Simulation summary

We ran LAK on r²SCAN geometries on an O atom (bonded to 2 In and 2 Zn; 3.05 Å from the defect) (the lower in coupling of 2 such) at an O vacancy (charge 0; the missing O was bonded to 1 In, 1 Ga and 2 Zn; nearest metals In at 1.5 Å, Zn at 2.2 Å, Zn at 2.3 Å, Ga at 2.7 Å and Zn at 3.5 Å) in amorphous mixed oxide of indium, gallium and zinc in the atomic proportions 1:1:2 (remark: such values missed their lab check; a learned potential made the glass) and found that its quadrupole coupling C_Q of ¹⁷O is 1.49 MHz.
When a slab model of the orthorhombic Pca21 ZrO₂ (011) surface (free-standing, 8 cation layers) (polar axis [001], HF-covered surfaces (1 HF/38 Å² each)) is calculated with r²SCAN+rVV10 (remark: not checked against measurements; it may have no barrier to the lower form; only metastable), the effective coordination number in cation layer 1 (counted from the polarization's positive face) is 5.7, the effective coordination number in cation layer 2 (counted from the polarization's positive face) is 6.9, the effective coordination number in cation layer 3 (counted from the polarization's positive face) is 6.3, the effective coordination number in cation layer 4 (counted from the polarization's positive face) is 6.4, the effective coordination number in cation layer 5 (counted from the polarization's positive face) is 6.3 and the effective coordination number in cation layer 6 (counted from the polarization's positive face) is 6.6.
We ran HSE06-D3(BJ)//r²SCAN+rVV10 with a CCSD(T) cluster correction on the etch step (*O)3SiF + CF2(g) → (*O)2SiF-CF2-*O (CF2 inserting into the Si-O back bond) on amorphous SiO₂ surface with a coverage of 4.1 OH/nm² (at a site with one Si that starts bonded to F at 1.56, O at 1.61, O at 1.62 and O at 1.63 Å, whose 1.61 Å bond breaks, 1.45 nm² cell) (remark: not checked against measurements; one patch of a glass that a learned potential made; one site of one small amorphous model; the surface is metastable, as it has a lower form) and found that its adsorption energy before reaction (negative if bound) is -0.37 eV and its reaction energy (from the separated reactants to the product) is -0.35 eV.
We ran DFT-PBEsol on B on C's site in 3C-SiC [F-43m] (charge -1) and found that its distance from B to Si (the 4 nearest Si) is 1.91 Å and its stretching force constant between B and Si (the 4 nearest Si) is 13.4 eV/Å².
We ran r²SCAN+rVV10//rev-vdW-DF2 on orthorhombic MoI₂ (molybdenum(II) iodide) [Cmce] (remark: not checked against measurements) and found that its harmonic enthalpy of formation at 298 K (from solid Mo and I2 gas at 1 bar) is -0.692 eV/atom.
When MoF6 adsorbed on β-Si3N4(0001) with 6.0 OH and 6.0 NH per nm² (1.50 nm² cell, gas at 10 Pa) is calculated with transition-state theory on optB88-vdW//r²SCAN+rVV10 (remark: not checked against measurements; includes a surface proton's move; the slab has a lower form), the log10 of the equilibrium fractional coverage by the intact molecule, ignoring reactions (250 °C) is -7.4.
We ran DFT-r2SCAN on a Ga atom (bonded to 4 O; to 5 O without the defect; 2.01 Å from the defect) at an O vacancy (charge +2; the missing O was bonded to 1 In, 2 Ga and 1 Zn; nearest metals Ga at 1.9 Å, Ga at 2.0 Å, Zn at 2.1 Å, In at 2.5 Å and Zn at 3.7 Å) in amorphous InGaZnO₄ with a low mass density of 5.24 g cm⁻³ (remark: not checked against measurements; a learned potential made the glass; includes a lasting rearrangement of the glass; without the cell's charged background, about 0.2 eV higher per unit of positive charge; with the core hole its sign may differ) and found that its initial-state Ga 1s binding-energy shift (relative to its element's mean in the defect-free film) is 0.14 eV and its initial-state Ga 1s binding-energy shift (relative to the same atom without the defect) is 0.23 eV.
We ran RPBE ΔSCF on r²SCAN+rVV10 geometries on an F atom (bonded to Al and Ni of the surface; one of 2 alike) of reacted SF4 (split into S (on Al and Ni), 2 × F (on Al and Ni) and 2 × F (on Al)) on clean NiAl(110) slab (adsorbed at an areal density of 1.08/nm²) (remark: its lab check passed, but had no case like this; other products may be lower) and found that its core-level F 1s binding energy (from the Fermi level, calibrated to one measured line) is 684.13 eV.